DFT results

- Au_4 on F-terminated TiN(111), F filling every site of the next N layer, lowest-energy 2D structure, lying flat: r2SCAN+rVV10 (remark: an idealized termination) shortest Au-Au distance in the cluster 2.61 Å, shortest bond length to surface F 3.15 Å, overall charge state of the cluster from Bader charge analysis 0.00 e, Hirshfeld-partitioned net spin moment on the supported cluster 0.0 μ_B, cluster–substrate binding energy excluding the relaxation of the detached cluster (positive = bound) 0.74 eV